{"compound": "LiZnCdGaSe4", "space_group": "I-4", "system": "+2.25% biaxial strain in the (110) plane, other dimensions held", "method": "B1WC", "calculated band gap [eV]": 2.21}
{"compound": "MoCo4Pt", "space_group": "F-43m", "system": "+2% biaxial strain in the (001) plane", "method": "DFT (PBEsol)", "density of states within about 0.2 eV of the Fermi level [states/eV per atom]": 1.643, "spin polarisation near the Fermi level [%]": -56.75, "largest spin moment on one atom [μB]": 0.938, "magnetocrystalline anisotropy (positive for an easy axis) [meV/atom]": -0.038, "magnetocrystalline anisotropy per volume (positive for an easy axis) [MJ/m³]": -0.518, "orbital moment of the most magnetic element [μB]": 0.044}
{"compound": "Zr4PtCu", "space_group": "I422", "method": "EAM (force field)", "elastic constant C44 [GPa]": 42.75, "Poisson's ratio (Hill average)": 0.417, "longitudinal speed of sound in a polycrystal [km/s]": 4.090, "transverse speed of sound in a polycrystal [km/s]": 1.541, "elastic Debye temperature [K]": 193.1}
{"compound": "Rh4NiAl5", "space_group": "P4/mmm", "method": "PET-OMat-S (machine-learned potential)", "volume [Å³ per atom]": 13.2}
{"compound": "Al3BNP3", "space_group": "Cm", "system": "-2% (010) biaxial strain", "method": "mBEEF", "median energy of the optical transitions [eV]": 5.607}
{"compound": "CaMgZnSi2", "space_group": "I-4m2", "method": "DFT (PBEsol)", "elastic constant C33 [GPa]": 120.1, "elastic constant C44 [GPa]": 27.25, "Poisson's ratio (Hill average)": 0.300, "longitudinal speed of sound in a polycrystal [km/s]": 5.675, "transverse speed of sound in a polycrystal [km/s]": 3.031, "elastic Debye temperature [K]": 376.9}
{"compound": "CuAlC4N4", "space_group": "P-43m", "method": "v2-sregTM", "remark": "doubtful", "hole mass (harmonic mean over directions) [m_e]": 5.592}
{"compound": "Ga5NPAs3", "space_group": "P1", "system": "Cm-type order, 42% pairs of dissimilar atoms", "method": "hybrid DFT (HSE06)", "lattice constant a [Å]": 3.828, "lattice constant b [Å]": 6.610, "lattice constant c [Å]": 8.470, "density [g/cm³]": 5.244, "mean distance to the nearest neighbour [Å]": 2.235}
{"compound": "Sc2Co3Ir3B4", "space_group": "P6/mmm", "method": "mBEEF", "magnetic moment [μB per atom]": 0.13}
{"compound": "BaHf4O9", "space_group": "Pmmn", "method": "hybrid DFT (HSE06)", "calculated smallest direct gap [eV]": 6.171}
{"compound": "Ti5Zr", "space_group": "Amm2", "method": "vdW-DF2", "remark": "doubtful: it includes the strain energy of another functional's geometry", "formation energy [eV per atom]": 0.05}
{"compound": "ScInAl2O6", "space_group": "Cm", "system": "using the InGaAl2O6 cell parameters", "method": "DFT (r2SCAN)", "static dielectric constant": 14.0}
{"compound": "C16H4Cl4N4", "space_group": "P-1", "method": "PBEsol0", "calculated smallest direct gap [eV]": 2.989}
{"compound": "Bi3O4I", "space_group": "P4/mmm", "method": "vdW-DF3-opt2", "hole mass (harmonic mean over directions) [m_e]": 2.786, "shear modulus (Hill average) [GPa]": 35.13, "Young's modulus (Hill average) [GPa]": 89.51, "elastic constant C11 [GPa]": 139.7, "elastic constant C12 [GPa]": 75.46}
{"compound": "Au2CdGeS4", "space_group": "I-42m", "method": "DFT (PBEsol)", "lowest optical phonon at the zone centre (negative if imaginary) [cm⁻¹]": -30.59}
{"compound": "MnRh2Pd6", "space_group": "C2/m", "method": "DFT (r2SCAN)", "remark": "not the ground state", "magnetic moment [μB per atom]": 0.85}
{"compound": "InAlS2", "space_group": "R-3m", "method": "DFT (PBEsol)", "elastic constant C33 [GPa]": 121.6, "elastic constant C44 [GPa]": 15.28, "Poisson's ratio (Hill average)": 0.320, "longitudinal speed of sound in a polycrystal [km/s]": 4.770, "transverse speed of sound in a polycrystal [km/s]": 2.454, "elastic Debye temperature [K]": 302.3}
{"compound": "Zr4CrAlN2", "space_group": "P-6m2", "method": "hybrid DFT (HSE06)", "remark": "doubtful: it includes the strain energy of another functional's geometry", "formation energy [eV per atom]": -0.76}
{"compound": "CSe2", "space_group": "C2/c", "method": "r2SCAN+D3(BJ)", "density [g/cm³]": 3.188, "mean distance to the nearest neighbour [Å]": 1.692, "lattice constant a [Å]": 8.470, "lattice constant b [Å]": 8.273, "lattice constant c [Å]": 6.055, "β of the conventional cell [°]": 123.4}
{"compound": "CsKLiSb", "space_group": "P21/m", "method": "mBEEF", "calculated band gap [eV]": 1.64}
{"compound": "LaZrPd6", "space_group": "P4/mmm", "system": "uniaxially strained by +0.75% along [100]", "method": "MACE-MPA-0 (machine-learned potential)", "volume [Å³ per atom]": 17.8}
{"compound": "VIr4Co3", "space_group": "I4/mmm", "method": "DFT (r2SCAN)", "remark": "doubtful", "transverse speed of sound in a polycrystal [km/s]": 3.019, "elastic Debye temperature [K]": 424.5}
{"compound": "Mo15Sn2Se19", "space_group": "R-3c", "system": "-3% biaxial strain in the (0001) plane, other dimensions held", "method": "DFT (r2SCAN)", "mean distance to the nearest neighbour [Å]": 2.557, "shortest distance from Se to its first shell of neighbours [Å]": 2.516, "longest distance from Se to its first shell of neighbours [Å]": 2.805}
{"compound": "Hf5Fe", "space_group": "C2/m", "system": "+0.5% uniaxial strain along [001]", "method": "DFT (r2SCAN)", "lattice constant a [Å]": 10.68, "lattice constant b [Å]": 3.217, "lattice constant c [Å]": 7.424, "density [g/cm³]": 13.17, "mean distance to the nearest neighbour [Å]": 2.758, "shortest distance from Fe to its first shell of neighbours [Å]": 2.552}